DFT results

We ran HSE06 on Ni6MoNb (P-6m2, no. 187) (superlattice period 1 + 1) (remark: doubtful: it includes the strain energy of another functional's geometry) and found that its formation energy from the elements is -0.04 eV per atom.
We ran PBEsol on Cu2GeTeSe2 (Cmc21) and found that its formation energy from the elements is -0.16 eV per atom.